DFT results

Formula; Space group; Theory; Density [g/cm³]; E_hull (compound itself excluded from the hull) [meV atom⁻¹]; Energy of cohesion [eV atom⁻¹]
BaGa2O4 (barium gallium oxide); P6322; DFT (PBE); 4.91; 28; 4.98